Computed values

According to r2SCAN, praseodymium molybdenum carbide (Pr<sub>2</sub>Mo<sub>2</sub>C<sub>3</sub>) [P2<sub>1</sub>/c, No. 14] has an electrons per atom (filled shells, Pr 5d) of 2.1, an electrons per atom (filled shells, Mo 4d) of 5.0, a band centre from the Fermi level (filled shells, Mo 4d) of -3.29 eV, an electrons per atom (filled shells, C 2p) of 3.1 and a band centre from the Fermi level (filled shells, C 2p) of -3.70 eV.
According to r2SCAN+U, barium lanthanum manganese oxide (BaLa<sub>2</sub>Mn<sub>3</sub>O<sub>9</sub>) [P-3c1, No. 165] has an electrons per atom (filled shells, Ba 5p) of 5.9, a band centre from the Fermi level (filled shells, Ba 5p) of -11.38 eV, an electrons per atom (filled shells, La 5d) of 1.1, a band centre from the Fermi level (filled shells, La 5d) of -3.96 eV, an electrons per atom (filled shells, La 4f) of 0.2 and a band centre from the Fermi level (filled shells, La 4f) of -3.07 eV.
According to r2SCAN, Sc4RhAg3 [P4/mmm] has an electrons per atom (filled shells, Sc 3d) of 1.8, a band centre from the Fermi level (filled shells, Sc 3d) of -1.99 eV, an electrons per atom (filled shells, Rh 4d) of 8.5, a band centre from the Fermi level (filled shells, Rh 4d) of -2.87 eV, an electrons per atom (filled shells, Ag 4d) of 9.7 and a band centre from the Fermi level (filled shells, Ag 4d) of -5.39 eV.
At the r2SCAN+U+rVV10 level, RbK₂MnBr₆ [P2₁/c] shows an electrons per atom (filled shells, Rb 4p) of 6.0, a band centre from the valence band top (filled shells, Rb 4p) of -9.59 eV, an electrons per atom (filled shells, K 3p) of 6.0, a band centre from the valence band top (filled shells, K 3p) of -12.16 eV, an electrons per atom (filled shells, Mn 3d) of 5.1 and a band centre from the valence band top (filled shells, Mn 3d) of -3.83 eV.